Calculated properties

Compound & Symmetry & System & Method & Remark & Result \\
\hline
(2×1)-reconstructed Si0.5Ge0.5(100) surface with each dimer atom capped by a single H & - & band of the antisymmetric C-H stretch of CH3 bonded to C (6 modes per cell) at the reacting site after the step Si-H* + Hf(NEtMe)4 → Si-Hf(NEtMe)3* + HNEtMe, 1.2 nm² per periodic cell & DFT (PBEsol) & not checked against measurements; one random arrangement of the alloy; the product may have lower forms & IR intensity per cell with the field normal to the surface 24 km/mol \\
zinc-blende GaP & F-43m & Cd on Ga's site next to O on P's site, charge -1, spin 1/2, about C3v symmetry, nucleus: O with 3 Ga at 2.05 Å and 1 Cd at 2.43 Å, part of the defect, 2.05 Å from the atom with the most spin & r2SCAN on HSE06 geometries & this charge is never the stable one; probably depends on the cell's size & e²qQ/h for ¹⁷O 3.80 MHz; spin-up minus spin-down electron count in the atom's Voronoi cell 0.082 electrons \\
B-decorated (20-21)[1-210] symmetric tilt grain boundary in hcp Ru & - & interstitial occupancy, solute areal density of 1.39×10¹⁴ cm⁻² & r2SCAN + Landauer transport & this method missed its lab check on pure metals' clean boundaries; may not be converged & RA_doped − RA_clean -0.018 fΩ m²; area-normalized resistance 0.448 fΩ m²; mean probability of electron backscattering at the interface 40.2 %; area-normalized Landauer conductance 0.8979 ×10¹⁵ S/m² \\
monoclinic ZrO2 & P21/c & Cl on O's site next to La on Zr's site, charge +1, spin 1/2, on the O site with 3 Zr at a mean 2.09 Å, about C1 symmetry, nucleus: Zr with 7 O at 2.06 to 2.26 Å, 2.26 Å from the atom with the most spin & r2SCAN on HSE06 geometries & this charge is never the stable one; the isotropic part lacks core polarization; in a test radical the isotropic part was over 25% off the all-electron value & ⁹¹Zr anisotropic hyperfine coupling constant b (A∥ = a + 2b) 0.31 MHz \\
In-Ga-O in the amorphous phase (In:Ga at. ratio 1:2) & - & O atom (bonded to 2 In and 2 Ga; 2.97 Å from the defect) at an O vacancy holding one H (charge -1; as H on metal; the missing O was bonded to 3 Ga; nearest metals Ga at 1.9 Å, Ga at 2.1 Å, Ga at 2.4 Å, Ga at 2.7 Å and Ga at 3.4 Å) & HSE06 on r2SCAN geometries & such values missed their lab check; a learned potential made the glass; it may ionize in a larger cell; metals trap two of the electrons, and in HSE06 such forms are almost never as stable as charge +1 & ¹⁷O quadrupole coupling C_Q (eQV_zz/h) 3.28 MHz \\
wurtzite aluminum nitride & - & Al-site Y paired with Al-site Mg, charge +1, spin 1, about C1 symmetry, nucleus: Y with 5 N at 2.14 to 2.83 Å, part of the defect, 2.19 Å from the atom with the most spin & HSE06 hybrid DFT & the isotropic part lacks core polarization & ⁸⁹Y hyperfine A-tensor eigenvalue of smallest magnitude -3.62 MHz; ⁸⁹Y principal hyperfine coupling constant (intermediate in magnitude) -3.87 MHz; ⁸⁹Y hyperfine A-tensor eigenvalue of largest magnitude -25.5 MHz \\
Y_i in Si-rich a-SiN:H with 13 at.% H & - & Fermi level at the middle of the band gap & r2SCAN meta-GGA & not checked against measurements; the glass is a bond-switching model & minimum-energy charge state q 1 e \\
vapor-phase ligand metathesis of Hf(CH3O)4 with GeH4 giving HfH(CH3O)3 and GeH3OCH3 & - & - & PBE0-D3(BJ)//ωB97X-D3(BJ) & not checked against measurements & ΔH_r(T = 298 K) 139.9 kJ/mol \\
beta-silicon nitride & - & interstitial Fe atom, lowest-energy structure taken separately for each charge & HSE06 hybrid DFT & not checked against measurements & relaxation volume ΔV_rel of the 0 charge state 1.3 Å³ \\
amorphous multicomponent oxide with In, Ga and Zn cations in a mole ratio of 1:4:1 & - & Ga atom (bonded to 5 O at 1.82 to 2.14 Å), defect-free, melt-quenched sample 5 & LAK on r2SCAN geometries & such values missed their lab check; a learned potential made the glass & C_Q (e²qQ/h) of ⁷¹Ga -13.7 MHz \\
amorphous Ga-Zn oxide (Ga:Zn = 1:2) & - & Zn atom (bonded to 4 O at 1.90 to 2.15 Å), defect-free, quenched sample 7 & r2SCAN with semicore states & such values missed their lab check; a learned potential made the glass & nuclear quadrupole coupling constant C_Q of ⁶⁷Zn -24.4 MHz \\
NbP & I41md & NbAs-type structure, in tension along [001], other stresses relaxed & r2SCAN meta-GGA & - & true axial stress σ_t under 30% tensile strain 36.3 GPa; true axial stress σ_t under 32.5% tensile strain 36.7 GPa; true axial stress σ_t under 35% tensile strain 36.6 GPa; true axial stress σ_t under 37.5% tensile strain 35.8 GPa \\
ZnF2(110) carrying one additional ZnF2 formula unit & - & ligand transfer F* + Sn(acac)2 → acac* + SnF(acac), which hands acac to the added Zn atom (originally bonded to 5 F), 1.65 nm² slab cell & r2SCAN+rVV10 & this method missed its lab check on barriers; a higher saddle may lie on the way; a lower path may exist; the saddle covers only a later part of the step; the saddle covers only part of the step & reverse reaction barrier with an intermediate as the initial state 0.44 eV \\
amorphous multicomponent oxide with In, Ga and Zn cations in a mole ratio of 2:1:3 & - & O atom (bonded to 1 In, 1 Ga and 1 Zn; 3.99 Å from the defect) at interstitial H (charge -1; as H on metal; nearest metals Zn at 1.7 Å, In at 1.9 Å, Zn at 2.9 Å, Zn at 3.4 Å and Ga at 3.5 Å) & HSE06 on r2SCAN geometries & such values missed their lab check; a learned potential made the glass; usually not the lowest form at this charge; includes a lasting rearrangement of the glass & ¹⁷O quadrupole coupling C_Q (eQV_zz/h) 4.79 MHz \\
the aqueous reaction C2H8O2Si2 (SMILES C[Si]1(C)O[SiH2]O1) + H3PO4 → Si(CH3)2(OSiH2OH)(OP(O)(OH)2) & - & undissociated molecules at 1 mol/L in pure water, no explicit solvent & DLPNO-CCSD(T)/CBS//B3LYP-D4 plus ωB97M-V/SMD solvation & checked against only a few measurements & Gibbs free energy of reaction at 25 °C -88.6 kJ/mol \\
amorphous Ga-Zn oxide (Ga:Zn = 5:1) & - & Ga atom (bonded to 5 O; to 6 O without the defect; 3.87 Å from the defect) at an O vacancy holding two H (charge +2; as one H on metal and a hydroxyl; the missing O was bonded to 3 Ga; nearest metals Ga at 1.8 Å, Ga at 1.8 Å, Ga at 2.5 Å, Ga at 3.3 Å and Ga at 3.4 Å) & r2SCAN meta-GGA & such values missed their lab check; a learned potential made the glass & C_Q (e²qQ/h) of ⁷¹Ga 25.5 MHz; η_Q 0.72 \\
magnesium aluminum oxide spinel & Fd-3m & Mg-site Pt & r2SCAN meta-GGA & - & d_min(Pt–O), q = +3 1.89 Å; distance of the Pt atom from the lattice site, charge +3 0.55 Å; d_min(Pt–O), q = +2 1.90 Å; distance of the Pt atom from the lattice site, charge +2 0.22 Å; d_min(Pt–O), q = 0 2.03 Å; distance of the Pt atom from the lattice site, charge 0 0.22 Å \\
Si–Ge bond cleavage in Si(GeH3)(SiH3)(OH)-GeH3 (a cluster model of SiGe) by OH⁻ in aqueous solution & - & 1 M etchant, 3 more waters treated explicitly, associative channel & PBE0-D3(BJ)/SMD//B3LYP-D4 & this method missed its lab check; ωB97M-V's barriers for Ge and SiGe are far above those from measured etch rates & largest free energy barrier at 25 °C measured from the reactants or any preceding minimum 65.5 kJ/mol; log10(k_Eyring/s⁻¹) per bond at 25 °C with 1 mol/L etchant 1.3 \\
bare (110)-oriented Ta & - & band of the C-H stretch of CH bonded to two C and Ta (one mode per cell) at the reacting site after the step RuCp2 → Ru(C5H5)* + C5H5*, 1.2 nm² per periodic cell & DFT (PBEsol) & the product may have lower forms & d_avg of the bonds involved in the stretching mode 1.091 Å \\
wurtzite beryllia & P63mc & Be vacancy paired with Be-site B, charge state -1, Cs symmetry & r2SCAN meta-GGA & - & minimum B-O bond distance at the defect site 1.418 Å; total spin magnetic moment 0 μ_B \\
O2 on the pristine SrO-terminated (001) surface of tetragonal SrTiO3 & - & adsorbed without dissociation, 0.83/nm² & RPBE-D3//r2SCAN+rVV10 & not checked against measurements; the real surface's reconstruction is left out & ΔE_ads (negative means binding) -0.18 eV \\
gaseous MoF2Cl3 & - & name: trichlorodifluoromolybdenum & G0W0@ωB97X-D3(BJ)//ωB97X-D3(BJ) & not checked against measurements & binding energy of occupied level 19 counted down from the HOMO, degenerate levels counted once 37.2 eV \\
GaAs & F-43m & interstitial F at the As core of the Lomer edge dislocation, Burgers vector 1/2⟨110⟩, line along ⟨110⟩, glide plane (001), core structure: 5/7 ring, one defect per 16.0 Å of line & r2SCAN meta-GGA & the crystal between the cell's cores is strongly sheared & F nearest-neighbour distance at the dislocation core (q = -1) 1.90 Å; Löwdin atomic charge of F at the dislocation core (defect charge state -1) -0.51 e; distance from the dislocation core center to the most stable site, q = -1 1.6 Å; excess Voronoi volume of its most stable site in the clean dislocation core, for charge state -1 12.9 % \\
amorphous InGaZnO4 with 6.9 OH per nm² & - & band of the antisymmetric C-H stretch of CH3 bonded to Si (4 modes per cell) at the reacting site before the step O-H* + O-SiMe2(NMe2)* → (O)2SiMe2* + HNMe2 (earlier: SiMe2(NMe2)2 binds at O-H and loses NMe2 as HNMe2), 1.2 nm² cell & DFT (PBEsol) & one small patch, and a learned potential made the glass & d_avg of the bonds involved in the stretching mode 1.104 Å \\